Calculated properties

Calculations on Cd3ZnO4 (P-43m, #215) ((110)-plane biaxial strain: -0.5%) with DFT-PBEsol yield a mean atomic volume of 14.8 Å³/atom.
Calculations on Heusler ZrPd2In with HSE12 yield a lowest zone-center optical phonon frequency (negative if imaginary) of 68.56 cm⁻¹.
Calculations on TeSe (C2) with DFT (LDA) yield a formation energy of -0.01 eV/atom.
With DFT-r2SCAN, we obtain for Ta2Si (P4/nmm, #129) a mean atomic volume of 16.4 Å³/atom.
With DFT-PBEsol, we obtain for Lu3S2 (R-3m, #166) a mean atomic volume of 21.2 Å³/atom.
With DFT-r2SCAN, we obtain for rock salt SrO (+2.25% strain applied along the [001] axis) a crystallographic density Dx of 4.916 g/cc, a mean NN distance of 2.573 Å, a shortest Sr–neighbor distance in the first coordination shell of 2.573 Å, a maximum first-shell bond length around strontium of 2.643 Å and an average transverse strain of -0.441 %. Measurements on unstrained SrO (rock-salt, Fm-3m) find a density of 5.1 g/cm³.
With DFT-HSE06, we obtain for TiCu2 (P6/mmm, #191) a second-order elastic constant C13 of 70.17 GPa, a second-order elastic constant C33 of 265.7 GPa, a second-order elastic constant C44 of 36.79 GPa, a Poisson's ratio (Hill) of 0.307, a polycrystalline longitudinal sound velocity of 5.455 km/s and a shear sound speed (polycrystalline) of 2.877 km/s.
Calculations on ZnCd5Se6 (P31m, #157) with DFT-PBEsol yield a κl,avg (300 K) of 5.096 W/mK, a phonon thermal conductivity κph in the plane normal to c at 300 K of 4.912 W/mK, a lattice thermal conductivity κL along c at 300 K of 5.464 W/mK and a directionally averaged lattice thermal conductivity at 300 K without isotope scattering of 5.173 W/mK.
With DFT-r2SCAN, we obtain for Rh2PtSn (P4/mmm, #123) a density of states N(E) averaged over approximately EF ± 0.2 eV of 0.723 states/eV per atom, a Fermi velocity averaged over the Fermi surface of 3.977 10⁵ m/s, a Drude ħω_p (rms average over x, y and z) of 4.809 eV, a ħω_p,ab of 4.615 eV, a ħω_p,c of 5.176 eV and a ⟨ρλ⟩ (orientational average) of 9.525 10⁻¹⁶ Ω m².
With SevenNet-l3i5 (machine-learned potential), we obtain for Mg3CdO4 (P-6m2) a lowest zone-center optical phonon frequency (negative if imaginary) of 110.8 cm⁻¹.
Calculations on Ir2CoAl3 (P4/mmm) with DFT-HSE06 yield a net magnetic moment μ of 0.14 μ_B/atom.
With DFT-PBEsol, we obtain for CuAl3As2Se2 (P-4m2) a B0 of 73 GPa.
With DFT-r2SCAN, we obtain for HfTi2Rh3Ni2B (Amm2, #38) a formation energy of -0.76 eV/atom.
Calculations on Ti6HfAl (P-6m2, #187) with TPSS yield a formation energy of -0.07 eV/atom.
With DFT-PBEsol, we obtain for BaAgZnAs2 (I-4m2, #119) (remark: without LO-TO splitting) a top zone-centre optical mode of 171 cm⁻¹.
Calculations on KIrSe2 (R3m, #160) with M11 yield a computed energy band gap of 6.25 eV.
With DFT-r2SCAN, we obtain for Na2LaBiTe4 (P2/m, #10) a formation energy of -1.15 eV/atom.
Calculations on MgAgGaSe3 (Cm, #8) with DFT-PBEsol yield a computed minimum vertical band gap of 0.264 eV.
Calculations on CdCuGe2P4 (I-4, #82) with TPSS yield a density of states N(E) averaged over approximately EF ± 0.2 eV of 0.479 states/eV per atom.
With DFT-HSE06, we obtain for CdInSbSe (R3m, #160) a computed minimum vertical band gap of 0.409 eV.
Calculations on SiGe (P-3m1) (+1.5% biaxial strain in the (0001) plane) with PET-OMat-S (machine-learned potential) yield a mean atomic volume of 22.5 Å³/atom.
With PBEsol+D3(BJ), we obtain for Be2SSe (P-4m2, #115) (at a pressure of 8 GPa) a computed energy band gap of 3.25 eV.
With DFT-r2SCAN, we obtain for LaAgCdP2 (P3m1, #156) a lowest zone-center optical phonon frequency (negative if imaginary) of 69.38 cm⁻¹, a κl,avg (300 K) of 2.816 W/mK, a phonon thermal conductivity κph in the plane normal to c at 300 K of 3.286 W/mK, a lattice thermal conductivity κL along c at 300 K of 1.874 W/mK and a directionally averaged lattice thermal conductivity at 300 K without isotope scattering of 2.834 W/mK.
With DD-RSH-CAM+SOC, we obtain for BiSbIn2O6 (Pmn2_1, #31) (uniaxial [001] strain of +2%, laterally clamped) a computed energy band gap of 3.42 eV.